Simulation summary

- HfZrNb2N4 (space group Pmm2), +2% biaxial strain in the (001) plane, other dimensions held: optB88-vdW D(E) averaged from about 0.2 eV below to about 0.2 eV above E_F 0.449 states/eV per atom
- Sr2ZrRuO6 (space group I4/m): DFT (PBEsol) D(E) averaged from about 0.2 eV below to about 0.2 eV above E_F 0.261 states/eV per atom, spin polarisation of the electronic states near the Fermi level -92.05 %, largest on-site spin moment 1.388 μ_B